RPBE ΔSCF on r2SCAN+rVV10 geometries run on clean RuAl(110), surface Al atom (bonded to 6 Ru and Al, and to F of the adsorbate; 0.2 Å above the adsorbate-free surface's top heavy atom; one of 2 alike) beside intact adsorbed WF6, surface coverage 1.00 nm⁻² (remark: its lab check passed, but had no case like this; partly dissociated, with a bond stretched by over 18%; at best metastable, as a reacted form is lower) finished: E_B(Al 2p3/2) − E_B(substrate Al 2p3/2) = 0.77 eV
HSE06 ΔSCF on r2SCAN+rVV10 geometries run on bare alpha-Al₂O₃ (0001), surface Al atom (bonded to 3 O, and to C of the adsorbate; 0.4 Å above the adsorbate-free surface's top heavy atom) beside intact adsorbed pyrrole, surface coverage 0.73 nm⁻² finished: E_B(Al 2p3/2) − E_B(substrate Al 2p3/2) = -0.32 eV